Simulation summary

compound & space group & case & functional & remark & result \\
\hline
Ca2FeO2F2 & I4/mmm & - & PBEsol+SOC & - & net magnetization 0.45 μB/atom \\
MnPb2 & No. 140 & - & N12 & not the ground state & net magnetization 0.92 μB/atom \\
NaTe & No. 2 & - & r²SCAN & - & V/N 35.6 Å³ per atom \\
BaAu2Ga & No. 166 & cell parameters taken from BaCu2Ga & r²SCAN & doubtful & c-axis unscreened plasma energy 2.965 eV \\